First-principles data

Crystal, Symmetry, System, Theory, Calculated energy gap [eV]
Al₂B₃N₄As, #44, in the Al₂B₃N₄P lattice, HSE06, 1.11
GeSiC, P3m1, "-3% uniaxial strain along [0001], other dimensions held", PBEsol, 0.00